Relaxed structures from a DFT study of interstitial H near the interface of GeO2 on Ge(110)

They can include metastable forms and reference structures, such as a clean host or a free molecule. Learned potentials proposed many of the starting structures, and made any amorphous part.

A periodic cell (Ge127H5O71, charge -1), relaxed in r2SCAN:
203
Lattice="11.3532 0 0 0 12.0419 0 -0.2367 0.3268 27.2834" pbc="T T T"
Ge 2.765 2.092 0.685
Ge 8.473 6.105 0.699
Ge 2.639 10.067 0.732
Ge 1.313 0.135 0.787
Ge 8.409 10.075 0.794
Ge 7.127 0.108 0.919
Ge 7.261 3.969 0.876
Ge 1.322 4.063 0.934
Ge 1.333 7.991 0.864
Ge 8.673 1.964 0.999
Ge 2.805 6 0.951
Ge 7.036 8.071 1.04
Ge 4.257 2.108 2.695
Ge 5.588 0.046 2.812
Ge 5.717 4.091 2.829
Ge 9.902 6.091 2.785
Ge 4.143 10.083 2.779
Ge 9.88 10.07 2.802
Ge -0.01 8.078 2.916
Ge 0.017 12.051 2.879
Ge 10.023 2.045 2.99
Ge -0.012 4.094 2.965
Ge 4.229 6.071 2.952
Ge 5.611 8.097 3.009
Ge 2.833 2.077 4.753
Ge 8.483 6.085 4.827
Ge 8.491 10.103 4.838
Ge 7.036 12.088 4.818
Ge 8.477 2.051 4.883
Ge 1.423 4.087 4.928
Ge 7.075 4.069 4.864
Ge 1.394 8.079 4.917
Ge 2.825 10.075 4.856
Ge 1.433 12.081 4.87
Ge 2.835 6.086 4.951
Ge 7.071 8.099 4.963
Ge 4.225 2.072 6.8
Ge 9.904 10.104 6.85
Ge 5.647 12.105 6.837
Ge 9.907 2.062 6.877
Ge -0.033 4.078 6.899
Ge 5.661 4.074 6.871
Ge 4.254 6.086 6.934
Ge 9.899 6.084 6.86
Ge -0.039 8.091 6.895
Ge 4.241 10.085 6.863
Ge -0.017 12.107 6.863
Ge 5.669 8.091 6.975
Ge 2.792 2.079 8.815
Ge 7.079 12.112 8.828
Ge 8.502 2.074 8.877
Ge 1.381 4.097 8.905
Ge 7.082 4.077 8.874
Ge 2.812 6.094 8.909
Ge 8.504 6.087 8.904
Ge 1.377 8.084 8.894
Ge 2.798 10.094 8.852
Ge 8.494 10.1 8.868
Ge 1.381 12.105 8.876
Ge 7.083 8.086 8.98
Ge 4.22 2.077 10.807
Ge 4.247 10.087 10.827
Ge 5.636 12.109 10.797
Ge 9.925 2.107 10.874
Ge -0.026 4.115 10.923
Ge 5.635 4.083 10.851
Ge 4.223 6.083 10.914
Ge -0.013 8.097 10.918
Ge 9.91 10.086 10.867
Ge -0.038 12.107 10.892
Ge 9.872 6.104 10.966
Ge 5.652 8.088 11.002
Ge 7.16 12.121 12.7
Ge 2.791 2.057 12.802
Ge 8.47 2.121 12.832
Ge 1.371 4.067 12.942
Ge 6.952 4.086 12.905
Ge 2.814 6.084 12.924
Ge 1.468 8.126 12.891
Ge 2.926 10.129 12.862
Ge 8.496 10.069 12.864
Ge 1.425 12.067 12.859
Ge 8.38 6.1 12.983
Ge 6.988 8.137 13.108
Ge 5.87 0.249 14.709
Ge 9.86 1.948 14.832
Ge 4.198 2.022 14.793
Ge -0.034 8.063 14.819
Ge -0.056 12.01 14.811
Ge 11.197 4.007 14.899
Ge 5.46 4.123 14.906
Ge 9.897 6.08 14.926
Ge 9.897 10.034 14.85
Ge 4.374 10.359 14.872
Ge 4.152 6.222 14.993
Ge 5.524 8.238 15.23
O 7.03 0.352 16.099
O 3.075 1.632 16.127
O 6.768 3.917 16.103
H 9.004 10.011 16.091
O 3.103 10.696 16.056
O 2.995 6.191 16.346
O 0.845 4.076 16.372
O 0.807 8.129 16.386
O 0.764 11.954 16.391
O 9.064 6.388 16.484
Ge 8.458 1.238 16.695
Ge 2.461 12.157 16.757
O 6.138 8.131 16.912
H 6.324 11.415 17.224
Ge 2.022 7.289 17.294
O 5.596 10.863 17.583
O 9.231 12.057 17.738
O 11.128 1.937 17.757
Ge 6.899 3.691 17.834
Ge 0.235 3.597 17.942
O 7.987 2.349 17.977
O 2.941 8.562 18.041
Ge 9.116 5.844 18.147
Ge 6.088 9.328 18.226
O 10.209 4.532 18.432
O 2.755 0.232 18.462
O 7.535 5.161 18.516
O 1.26 6.327 18.532
O 5.394 3.203 18.575
Ge 10.436 0.707 18.807
O 7.711 9.332 18.884
O 1.506 3.627 19.113
O 9.461 7.149 19.265
O 3.786 5.284 19.447
O 0.17 11.504 19.356
Ge 2.045 5.205 19.643
O 5.061 9.076 19.614
Ge 3.343 8.87 19.72
Ge 1.839 11.717 19.843
Ge 4.75 3.948 20.023
Ge 8.247 8.147 20.051
O 9.914 1.615 20.183
O 6.888 7.111 20.389
O 2.465 10.204 20.41
O 3.011 7.559 20.789
O 3.645 3.058 21.013
O 6.135 4.373 20.986
O 1.927 0.833 21.136
O 1.424 5.434 21.243
O 7.485 0.734 21.283
O 8.744 8.96 21.522
Ge 8.958 1.617 21.617
Ge 6.649 5.909 21.607
O 4.649 0.489 21.684
Ge 3.309 1.589 21.885
O 8.651 3.281 21.945
Ge 1.867 6.963 21.986
O 0.427 7.955 22.058
O 6.278 10.395 22.226
Ge 6.227 12.148 22.319
O 8.065 5.775 22.627
O 5.304 6.522 22.554
Ge 7.699 9.541 22.827
O -0.17 10.561 22.89
O 9.897 1.065 22.972
Ge 8.638 4.28 23.367
O 2.805 1.889 23.525
O 2.632 6.659 23.486
Ge 0.115 8.937 23.47
O 8.486 10.782 23.747
Ge 10.043 11.564 23.742
O 6.425 0.798 23.919
O 7.181 8.256 23.869
Ge 5.701 7.343 24.026
O 10.194 4.489 24.069
O 4.612 3.764 24.318
O 10.028 8.395 24.374
O 7.454 3.754 24.537
O 4.446 8.451 24.574
O 1.409 8.862 24.614
Ge 3.051 3.096 24.784
O 1.877 4.373 24.848
H 4.037 12.314 24.98
Ge 2.146 7.244 25.132
O 0.25 2.425 25.24
Ge 0.137 4.261 25.249
Ge 5.968 4.396 25.2
O 0.309 6.275 25.184
O 6.003 6.152 25.265
Ge 5.505 12.231 25.296
O 10.53 11.801 25.389
O 6.049 10.557 25.568
Ge 10.391 7.356 25.747
Ge 4.803 9.42 25.995
Ge 10.887 1.237 26.294
O 3.254 2.283 26.334
O 8.96 6.547 26.344
O 3.459 10.372 26.565
O 5.984 0.988 26.764
O 9.337 1.929 26.79
H 9.041 10.328 26.826
O 5.898 3.888 26.852
O -0.226 4.44 27
H 4.514 6.498 26.952
O 3.877 5.788 27.139
O 10.985 8.296 27.111
O 5.385 8.288 27.185

A periodic cell (Ge127H5O71, charge +1), relaxed in r2SCAN:
203
Lattice="11.3532 0 0 0 12.0419 0 -0.2367 0.3268 27.2834" pbc="T T T"
Ge 2.786 2.102 0.679
Ge 1.338 0.133 0.835
Ge 8.539 6.071 0.779
Ge 2.603 6.156 0.76
Ge 2.635 10.059 0.836
Ge 8.404 10.122 0.772
Ge 7.076 0.121 0.908
Ge 8.656 1.942 0.929
Ge 7.247 3.971 0.899
Ge 1.319 4.057 0.872
Ge 1.172 8.119 1.041
Ge 7.15 8.069 1.091
Ge 4.242 2.115 2.706
Ge 4.214 6.08 2.713
Ge 5.583 0.071 2.826
Ge 5.711 4.089 2.834
Ge 4.148 10.115 2.819
Ge 9.816 10.138 2.825
Ge -0.005 0.043 2.899
Ge 9.993 2.083 2.939
Ge 0.008 4.105 2.937
Ge 9.911 6.091 2.857
Ge 5.585 8.11 2.947
Ge 11.23 8.143 3.052
Ge 7.014 0.087 4.836
Ge 2.82 2.091 4.763
Ge 2.833 6.099 4.8
Ge 1.411 0.064 4.883
Ge 8.463 2.084 4.859
Ge 1.422 4.101 4.906
Ge 7.043 4.092 4.884
Ge 8.454 6.095 4.854
Ge 1.395 8.098 4.946
Ge 7.043 8.112 4.929
Ge 2.807 10.101 4.877
Ge 8.441 10.139 4.851
Ge 4.204 2.091 6.813
Ge 4.229 6.108 6.843
Ge 9.888 10.115 6.845
Ge -0.043 0.083 6.867
Ge 5.627 0.093 6.85
Ge 9.896 2.091 6.856
Ge -0.039 4.103 6.882
Ge 5.632 4.094 6.879
Ge 9.887 6.102 6.872
Ge -0.047 8.105 6.916
Ge 5.646 8.108 6.946
Ge 4.23 10.111 6.872
Ge 2.77 2.095 8.821
Ge 7.075 12.13 8.826
Ge 8.49 2.097 8.861
Ge 1.37 4.117 8.891
Ge 7.067 4.097 8.871
Ge 2.798 6.113 8.852
Ge 8.489 6.103 8.908
Ge 1.368 8.101 8.908
Ge 2.783 10.113 8.857
Ge 8.479 10.112 8.863
Ge 1.362 12.121 8.877
Ge 7.067 8.099 8.957
Ge 4.211 2.09 10.806
Ge 5.62 4.098 10.842
Ge 4.242 10.105 10.822
Ge 5.63 12.125 10.793
Ge 9.914 2.126 10.86
Ge -0.038 4.133 10.91
Ge 4.21 6.098 10.873
Ge -0.026 8.113 10.928
Ge 9.897 10.098 10.864
Ge -0.057 12.123 10.888
Ge 9.861 6.12 10.966
Ge 5.639 8.101 10.981
Ge 7.154 12.132 12.696
Ge 2.786 2.069 12.802
Ge 8.459 2.134 12.819
Ge 1.418 12.081 12.849
Ge 1.369 4.079 12.922
Ge 6.941 4.099 12.895
Ge 2.801 6.1 12.893
Ge 1.462 8.144 12.895
Ge 2.917 10.146 12.853
Ge 8.485 10.078 12.861
Ge 8.371 6.112 12.979
Ge 6.979 8.146 13.09
Ge 5.864 0.263 14.706
Ge 9.861 1.949 14.812
Ge 4.19 2.032 14.801
Ge -0.031 8.077 14.832
Ge 9.888 10.04 14.849
Ge -0.06 12.011 14.799
Ge 11.195 4.011 14.876
Ge 5.446 4.141 14.89
Ge 9.908 6.087 14.907
Ge 4.364 10.375 14.862
Ge 4.138 6.235 14.969
Ge 5.507 8.252 15.205
O 7.026 0.368 16.096
O 3.073 1.629 16.136
O 6.776 3.986 16.074
H 8.994 10.032 16.09
O 3.105 10.687 16.067
O 2.992 6.209 16.337
O 0.845 4.082 16.353
O 0.8 8.141 16.412
O 0.755 11.953 16.382
O 9.083 6.37 16.476
Ge 8.465 1.242 16.68
Ge 2.451 12.152 16.75
O 6.111 8.145 16.894
H 6.321 11.441 17.213
Ge 2.032 7.305 17.295
O 5.597 10.894 17.589
O 11.135 1.936 17.772
Ge 6.92 3.723 17.792
O 9.211 12.083 17.772
O 8.019 2.394 17.935
Ge 0.252 3.593 17.921
Ge 9.151 5.833 18.133
O 2.956 8.551 18.085
Ge 6.082 9.347 18.198
O 5.412 3.215 18.524
O 10.268 4.554 18.472
O 7.566 5.17 18.523
O 2.723 12.257 18.463
O 1.304 6.35 18.567
Ge 10.404 0.751 18.84
O 7.713 9.315 18.845
O 1.556 3.608 19.068
O 9.489 7.139 19.256
O 0.116 11.546 19.439
O 3.843 5.31 19.457
Ge 2.1 5.173 19.594
O 5.087 9.113 19.619
Ge 3.373 8.894 19.747
Ge 1.81 11.715 19.844
Ge 4.799 3.945 19.984
Ge 8.271 8.145 20.002
O 9.872 1.715 20.193
O 2.423 10.191 20.417
O 6.921 7.132 20.461
O 6.206 4.325 20.944
O 3.176 7.642 20.943
O 3.689 3.071 20.988
O 1.946 0.835 21.139
O 1.538 5.404 21.226
O 7.556 0.626 21.313
O 8.797 8.982 21.457
O 4.685 0.488 21.625
Ge 6.718 5.846 21.588
Ge 8.994 1.552 21.666
Ge 3.349 1.59 21.83
Ge 1.992 6.904 21.974
O 8.541 3.131 22.196
O 0.547 7.859 22.188
O 6.261 10.365 22.235
Ge 6.231 12.12 22.302
O 5.339 6.378 22.561
O 8.1 5.712 22.663
Ge 7.727 9.535 22.736
O 10.042 0.948 22.921
O 0.005 10.502 22.993
O 2.917 1.891 23.5
Ge 8.614 4.256 23.5
O 2.695 6.475 23.525
Ge 0.232 8.884 23.555
O 8.542 10.724 23.694
Ge 10.109 11.474 23.739
O 7.206 8.238 23.777
O 6.393 0.76 23.916
Ge 5.703 7.383 23.906
O 10.205 4.501 24.172
O 4.564 3.933 24.362
O 10.129 8.352 24.413
O 4.423 8.467 24.462
O 1.555 8.732 24.726
Ge 3.069 3.091 24.757
O 7.447 3.895 24.766
O 1.758 4.261 24.833
Ge 2.025 7.043 25.021
H 3.996 12.237 24.997
O 0.211 2.127 25.157
Ge 0.073 3.88 25.258
Ge 5.905 4.526 25.287
O 5.952 6.306 25.295
Ge 5.473 12.21 25.295
O 10.5 11.615 25.426
O 0.44 6.366 25.501
O 6.009 10.532 25.618
Ge 10.434 7.445 25.882
Ge 4.75 9.379 25.915
Ge 10.862 1.029 26.345
O 3.266 2.299 26.313
O 9.048 6.544 26.422
O 3.095 6.789 26.384
H 5.678 7.275 26.465
O 3.429 10.194 26.643
O 5.956 1.019 26.733
O 9.328 1.821 26.739
H 9.022 10.375 26.799
O 5.684 4.192 26.972
O 11.095 4.217 26.959
O 5.567 8.148 26.989
O 10.911 8.531 27.167

A periodic cell (Ge127H5O71, net moment 1 μB), relaxed in r2SCAN:
203
Lattice="11.3532 0 0 0 12.0419 0 -0.2367 0.3268 27.2834" pbc="T T T"
H 4.07 3.859 0.307
Ge 3.155 2.632 0.569
Ge 8.466 6.134 0.741
Ge 2.561 6.209 0.79
Ge 8.378 10.132 0.787
Ge 2.663 10.159 0.801
Ge 7.046 0.126 0.921
Ge 1.409 0.281 0.865
Ge 7.289 3.973 0.867
Ge 1.212 4.108 0.913
Ge 8.648 1.936 0.983
Ge 7.053 8.112 1.039
Ge 1.161 8.214 1.029
Ge 4.211 6.092 2.719
Ge 4.247 2.088 2.764
Ge 5.709 4.087 2.805
Ge 9.853 6.122 2.831
Ge 4.158 10.091 2.819
Ge 9.798 10.158 2.828
Ge 0.012 0.046 2.891
Ge 5.583 0.05 2.859
Ge 9.977 2.053 2.988
Ge 11.274 4.118 2.968
Ge 5.615 8.102 2.987
Ge 11.209 8.161 3.04
Ge 2.792 2.091 4.778
Ge 2.825 6.103 4.797
Ge 7.004 0.088 4.868
Ge 8.442 2.089 4.888
Ge 1.399 4.112 4.899
Ge 7.042 4.114 4.867
Ge 8.45 6.118 4.869
Ge 1.381 8.102 4.934
Ge 2.805 10.099 4.87
Ge 8.434 10.146 4.871
Ge 1.401 12.098 4.891
Ge 7.034 8.121 4.974
Ge 4.194 2.099 6.817
Ge 4.217 6.11 6.845
Ge -0.048 0.085 6.874
Ge 5.608 0.093 6.868
Ge 9.89 2.094 6.87
Ge -0.042 4.106 6.889
Ge 5.627 4.1 6.867
Ge 9.886 6.105 6.881
Ge -0.048 8.106 6.915
Ge 4.217 10.107 6.876
Ge 9.885 10.116 6.856
Ge 5.635 8.109 6.977
Ge 2.767 2.098 8.829
Ge 7.068 12.131 8.835
Ge 8.486 2.098 8.87
Ge 1.365 4.118 8.899
Ge 7.061 4.099 8.867
Ge 2.796 6.112 8.858
Ge 8.487 6.104 8.916
Ge 1.364 8.099 8.911
Ge 2.776 10.112 8.861
Ge 8.474 10.111 8.871
Ge 1.359 12.123 8.882
Ge 7.063 8.098 8.978
Ge 4.211 2.09 10.81
Ge 5.622 4.097 10.846
Ge 4.239 10.1 10.824
Ge 5.628 12.122 10.802
Ge 9.914 2.125 10.865
Ge -0.038 4.133 10.92
Ge 4.209 6.096 10.877
Ge -0.026 8.109 10.933
Ge 9.896 10.096 10.868
Ge -0.057 12.122 10.894
Ge 9.858 6.118 10.977
Ge 5.638 8.098 10.998
Ge 7.158 12.127 12.699
Ge 2.784 2.07 12.803
Ge 8.461 2.131 12.821
Ge 1.368 4.08 12.934
Ge 6.944 4.097 12.9
Ge 2.809 6.096 12.9
Ge 1.463 8.138 12.902
Ge 2.921 10.138 12.856
Ge 8.488 10.072 12.867
Ge 1.422 12.076 12.851
Ge 8.375 6.108 12.995
Ge 6.98 8.141 13.104
Ge 5.864 0.258 14.702
Ge 9.868 1.949 14.807
Ge 4.193 2.027 14.794
Ge -0.024 8.07 14.843
Ge -0.056 12.006 14.798
Ge 11.198 4.011 14.892
Ge 5.456 4.129 14.901
Ge 9.906 6.084 14.932
Ge 9.894 10.033 14.852
Ge 4.376 10.361 14.86
Ge 4.149 6.226 14.976
Ge 5.522 8.242 15.222
O 7.022 0.381 16.093
O 3.075 1.621 16.129
O 6.78 3.957 16.09
H 8.999 10.02 16.092
O 3.109 10.673 16.056
O 2.984 6.184 16.325
O 0.837 4.075 16.375
O 0.813 8.134 16.419
O 0.764 11.944 16.378
O 9.097 6.371 16.508
Ge 8.473 1.239 16.668
Ge 2.463 12.14 16.74
O 6.144 8.138 16.904
H 6.339 11.435 17.204
Ge 2.04 7.282 17.298
O 5.618 10.878 17.571
O 9.225 12.047 17.718
O 11.136 1.917 17.76
Ge 6.936 3.701 17.811
O 8.041 2.374 17.942
Ge 0.24 3.575 17.941
O 2.993 8.514 18.073
Ge 9.152 5.831 18.168
Ge 6.113 9.344 18.208
O 2.761 12.23 18.447
O 10.258 4.538 18.492
O 7.567 5.156 18.533
O 5.442 3.194 18.563
O 1.306 6.33 18.566
Ge 10.433 0.679 18.792
O 7.737 9.326 18.868
O 1.541 3.594 19.089
O 9.482 7.138 19.289
O 0.159 11.468 19.344
O 3.839 5.282 19.445
Ge 2.098 5.158 19.608
O 5.102 9.124 19.617
Ge 3.397 8.865 19.739
Ge 1.832 11.674 19.812
Ge 4.809 3.939 20.009
Ge 8.261 8.146 20.041
O 9.91 1.574 20.175
O 6.89 7.129 20.408
O 2.44 10.158 20.403
O 3.185 7.599 20.912
O 3.685 3.039 20.968
O 6.178 4.359 21.002
O 1.939 0.806 21.092
O 1.533 5.407 21.234
O 7.491 0.811 21.367
O 8.774 8.957 21.512
Ge 6.679 5.907 21.609
O 4.67 0.462 21.679
Ge 9.027 1.588 21.651
Ge 3.328 1.564 21.814
O 8.865 3.273 21.993
Ge 2 6.91 21.98
O 0.579 7.907 22.165
O 6.322 10.41 22.233
Ge 6.238 12.159 22.36
O 8.122 5.777 22.599
O 5.345 6.48 22.593
Ge 7.731 9.536 22.814
O 9.998 0.964 22.952
O 0.008 10.527 23.017
O 2.802 1.894 23.442
Ge 8.688 4.305 23.369
O 2.686 6.471 23.527
Ge 0.246 8.9 23.555
O 8.568 10.727 23.755
Ge 10.123 11.502 23.788
O 7.21 8.261 23.868
O 6.376 0.763 23.984
Ge 5.742 7.336 24.051
O 10.204 4.643 24.169
O 4.565 3.829 24.358
O 10.143 8.346 24.396
O 7.449 3.717 24.457
O 4.432 8.382 24.586
Ge 3.034 3.051 24.723
O 1.563 8.733 24.726
O 1.775 4.282 24.839
Ge 2.047 7.05 25.035
H 3.95 12.232 24.952
O 0.095 2.222 25.09
Ge 0.067 3.976 25.24
Ge 6 4.403 25.166
O 6.11 6.142 25.264
Ge 5.408 12.169 25.319
O 0.448 6.372 25.505
O 10.569 11.678 25.458
O 5.976 10.512 25.593
Ge 10.438 7.454 25.877
Ge 4.756 9.337 26.031
O 3.04 2.14 26.234
Ge 10.892 1.129 26.352
O 9.065 6.55 26.426
O 3.065 6.757 26.419
O 3.371 10.247 26.58
O 5.802 0.949 26.807
O 9.319 1.802 26.8
O 5.925 3.914 26.824
H 9.02 10.428 26.828
O 11.053 4.235 26.954
O 10.91 8.566 27.143
O 5.416 8.262 27.213

A periodic cell (Ge127H5O71, net moment 1 μB), relaxed in r2SCAN:
203
Lattice="11.3532 0 0 0 12.0419 0 -0.2367 0.3268 27.2834" pbc="T T T"
Ge 2.74 2.086 0.689
Ge 8.471 6.146 0.706
Ge 2.644 6.169 0.767
Ge 2.679 10.123 0.817
Ge 1.295 0.125 0.888
Ge 8.569 1.899 0.944
Ge 7.257 4.007 0.883
Ge 1.321 4.079 0.857
Ge 8.482 10.133 0.919
Ge 7.051 0.024 0.985
Ge 1.233 8.153 1.038
Ge 7.091 8.159 1.043
Ge 4.251 2.108 2.704
Ge 4.245 6.096 2.733
Ge 5.72 4.093 2.826
Ge 9.878 6.117 2.803
Ge 4.174 10.099 2.836
Ge 5.592 0.063 2.894
Ge 9.953 2.082 2.938
Ge 11.323 4.117 2.911
Ge 9.879 10.114 2.922
Ge -0.023 0.059 2.953
Ge 5.639 8.11 2.985
Ge 11.282 8.117 3.062
Ge 2.825 2.1 4.764
Ge 2.85 6.083 4.812
Ge 8.472 6.098 4.85
Ge 1.427 0.07 4.905
Ge 7.026 0.085 4.893
Ge 8.462 2.088 4.881
Ge 1.406 4.103 4.885
Ge 7.047 4.098 4.888
Ge 2.814 10.094 4.88
Ge 8.449 10.128 4.899
Ge 1.42 8.079 4.968
Ge 7.051 8.102 4.976
Ge 4.21 2.092 6.819
Ge 5.628 0.087 6.892
Ge 9.901 2.087 6.872
Ge -0.031 4.097 6.884
Ge 5.645 4.09 6.892
Ge 4.236 6.095 6.861
Ge 9.893 6.093 6.876
Ge -0.039 8.094 6.928
Ge 4.231 10.104 6.884
Ge 9.898 10.108 6.879
Ge -0.034 12.121 6.884
Ge 5.647 8.099 6.976
Ge 2.776 2.088 8.827
Ge 8.496 2.087 8.879
Ge 1.373 4.106 8.898
Ge 7.074 4.087 8.888
Ge 2.802 6.1 8.866
Ge 8.495 6.094 8.915
Ge 1.371 8.088 8.923
Ge 2.785 10.102 8.868
Ge 8.483 10.102 8.889
Ge 1.367 12.113 8.893
Ge 7.078 12.122 8.861
Ge 7.069 8.088 8.98
Ge 4.214 2.078 10.813
Ge 4.243 10.09 10.835
Ge 5.632 12.112 10.821
Ge 9.918 2.114 10.877
Ge -0.034 4.12 10.918
Ge 5.626 4.084 10.862
Ge 4.213 6.083 10.886
Ge -0.023 8.098 10.942
Ge 9.899 10.084 10.885
Ge -0.055 12.11 10.9
Ge 9.863 6.105 10.976
Ge 5.641 8.085 10.999
Ge 7.158 12.12 12.719
Ge 2.784 2.054 12.802
Ge 8.466 2.121 12.839
Ge 1.37 4.065 12.932
Ge 6.94 4.081 12.921
Ge 2.806 6.084 12.906
Ge 1.461 8.126 12.912
Ge 2.915 10.129 12.863
Ge 8.48 10.06 12.875
Ge 1.415 12.066 12.859
Ge 8.376 6.09 12.991
Ge 6.981 8.122 13.101
Ge 5.865 0.243 14.722
Ge 9.865 1.941 14.835
Ge 4.183 2.007 14.798
Ge -0.038 8.059 14.844
Ge -0.069 11.991 14.803
Ge 11.208 3.998 14.896
Ge 5.437 4.113 14.917
Ge 9.905 6.067 14.925
Ge 9.881 10.021 14.859
Ge 4.376 10.346 14.861
Ge 4.136 6.213 14.985
Ge 5.519 8.223 15.21
O 7.024 0.351 16.113
O 3.047 1.599 16.118
O 6.735 3.923 16.128
H 8.996 10.015 16.106
O 3.137 10.652 16.086
O 2.974 6.182 16.338
O 0.865 4.067 16.369
O 0.787 8.119 16.426
O 0.76 11.88 16.375
O 9.065 6.341 16.486
Ge 8.457 1.234 16.698
Ge 2.451 12.114 16.739
O 6.15 8.117 16.886
H 6.36 11.4 17.234
Ge 2.015 7.272 17.305
O 5.648 10.858 17.639
O 11.194 1.89 17.745
Ge 6.904 3.689 17.849
O 9.222 12.067 17.765
Ge 0.26 3.56 17.929
O 8.003 2.357 17.975
Ge 9.141 5.792 18.142
O 2.955 8.515 18.075
Ge 6.126 9.295 18.212
O 10.225 4.474 18.427
O 2.734 12.221 18.447
O 7.553 5.148 18.546
O 1.272 6.324 18.572
O 5.434 3.198 18.653
Ge 10.441 0.717 18.816
O 7.747 9.239 18.87
O 1.516 3.604 19.124
O 9.516 7.079 19.27
O 0.125 11.473 19.383
O 3.803 5.296 19.457
Ge 2.063 5.174 19.638
O 5.105 9.034 19.605
Ge 3.391 8.85 19.734
Ge 1.812 11.657 19.812
Ge 8.3 8.073 20.042
Ge 4.775 3.978 20.067
O 9.982 1.707 20.174
O 2.451 10.155 20.404
O 6.965 7.061 20.51
O 3.165 7.59 20.907
O 3.641 3.069 21.016
O 7.601 0.629 21.053
O 1.91 0.799 21.084
O 6.086 4.406 21.121
O 1.512 5.428 21.27
O 4.657 0.441 21.402
O 8.853 8.911 21.482
Ge 8.992 1.565 21.584
Ge 3.328 1.535 21.763
Ge 6.641 5.919 21.766
Ge 2.003 6.927 22.01
O 6.327 10.321 22.037
Ge 6.251 12.072 21.985
O 8.523 3.152 22.095
O 0.593 7.931 22.217
O 5.335 6.646 22.673
Ge 7.756 9.53 22.712
O 8.016 5.676 22.829
O 9.994 1 22.899
O 0.03 10.567 23.011
O 2.854 1.785 23.433
O 6.427 0.788 23.547
Ge 8.588 4.167 23.507
O 2.733 6.533 23.553
Ge 0.272 8.954 23.589
O 8.534 10.796 23.589
Ge 10.098 11.526 23.723
O 7.262 8.338 23.868
O 10.203 4.438 24.128
Ge 5.747 7.506 24.125
O 4.598 3.699 24.4
O 10.169 8.42 24.439
O 4.507 8.682 24.584
Ge 3.008 2.981 24.707
O 1.742 4.196 24.718
H 4.008 12.245 24.667
O 7.558 3.647 24.816
O 1.6 8.802 24.757
Ge 5.479 0.348 24.956
Ge 2.068 7.113 25.047
O 0.194 2.079 25.177
Ge 0.071 3.833 25.218
Ge 5.962 3.361 25.446
O 6.045 6.363 25.409
O 10.431 11.626 25.424
O 0.483 6.411 25.476
O 6.042 10.871 25.667
Ge 10.471 7.474 25.889
O 5.968 1.673 25.996
H 5.262 6.297 25.976
Ge 4.83 9.643 26.027
O 3.146 2.217 26.292
Ge 10.828 1.007 26.383
O 9.1 6.55 26.41
O 3.143 6.761 26.384
O 3.401 10.476 26.584
O 9.323 1.834 26.79
O -0.22 4.24 26.908
H 9.1 10.458 26.943
O 5.702 4.21 26.95
O 5.444 8.539 27.209
O 10.954 8.545 27.185
